Simulation summary

Lu2RuO5 in C2/m by DFT (r2SCAN) => mean atomic volume 12 Å^3/atom